Calculations on a surface O atom (bonded to Si, and to Al of the adsorbate; 0.4 Å below the adsorbate-free surface's top heavy atom) beside the adsorbed product of the step O-H* + (O)2AlMe* → (O)3Al* + CH4 (earlier: AlMe3 monomer binds at O-H and loses Me as CH4, then the grafted group loses Me as CH4 to another O-H) on am-SiO2 with a surface OH concentration of 4.1 per nm² (coverage 0.69 per nm²) with PBEsol ΔSCF on r2SCAN+rVV10 geometries (remark: its lab check passed, but had no case like this; one small patch, and a learned potential made the glass; the surface is metastable, as it has a lower form; the product may have lower forms) yield a binding energy Eb of the oxygen 1s level with respect to the vacuum level of the surface without adsorbates (calibrated to one measured line) of 537.40 eV and an O 1s chemical shift referenced to the substrate's own O 1s line of -0.77 eV. Calculations on a surface O atom (bonded to Zn, and to Si of the adsorbate; 0.1 Å above the adsorbate-free surface's top heavy atom) beside the adsorbed product of the step O-H* + SiH(NMe2)3 → O-SiH(NMe2)2* + HNMe2 on hydroxyl-covered wurtzite-type ZnO(0001) bearing 5.6 bridge-bonded OH groups per square nanometer (coverage 0.92 per nm²) with HSE06 ΔSCF on r2SCAN+rVV10 geometries (remark: its lab check passed, but had no case like this; the slab has an unscreened polarization field; the slab's own field lowers the top's lines by roughly 0.2 eV against the substrate's; the product may have lower forms) yield a binding energy Eb of the oxygen 1s level with respect to the vacuum level of the surface without adsorbates (calibrated to one measured line) of 533.68 eV and an O 1s chemical shift referenced to the substrate's own O 1s line of 0.56 eV. With PBEsol ΔSCF on r2SCAN+rVV10 geometries, we obtain for a surface O atom (bonded to 2 Hf, and to Ga of the adsorbate; 0.7 Å below the adsorbate-free surface's top heavy atom) beside the adsorbed product of the step O-H* + GaEt3 → O-GaEt2* + C2H6 on hydroxylated monoclinic HfO2(-111), with 2.3 terminal OH and 2.3 bridging OH per nm² (coverage 0.76 per nm²) (remark: its lab check passed, but had no case like this; the product may have lower forms) a binding energy Eb of the oxygen 1s level with respect to the vacuum level of the surface without adsorbates (calibrated to one measured line) of 535.14 eV and an O 1s chemical shift referenced to the substrate's own O 1s line of -0.20 eV. With HSE06 ΔSCF on r2SCAN+rVV10 geometries, we obtain for a surface O atom (bonded to H and 2 Al, and to Zr of the adsorbate; donating an H bond to O; 1.2 Å below the adsorbate-free surface's top heavy atom) beside intact adsorbed Zr(NMe2)4 on am-Al2O3 with a surface OH concentration of 7.2 per nm² (coverage 0.45 per nm²) (remark: its lab check passed, but had no case like this; one small patch, and a learned potential made the glass; the surface is metastable, as it has a lower form; at best metastable, as a reacted form is lower) a binding energy Eb of the oxygen 1s level with respect to the vacuum level of the surface without adsorbates (calibrated to one measured line) of 537.21 eV and an O 1s chemical shift referenced to the substrate's own O 1s line of 1.22 eV. With r2SCAN ΔSCF on r2SCAN+rVV10 geometries, we obtain for an O atom (bonded to Mo) of intact adsorbed MoOCl4 on pristine anatase TiO2(101) (coverage 0.86 per nm²) (remark: its lab check passed, but had no case like this; partly dissociated, with a bond stretched by over 18%; at best metastable, as a reacted form is lower) a binding energy Eb of the oxygen 1s level with respect to the vacuum level of the surface without adsorbates (calibrated to one measured line) of 537.18 eV, an O 1s chemical shift referenced to the substrate's own O 1s line of 1.60 eV, an initial-state contribution to the substrate-referenced oxygen 1s binding-energy shift of 1.69 eV and a final-state (screening) contribution to the O 1s binding energy shift from the substrate line of -0.09 eV.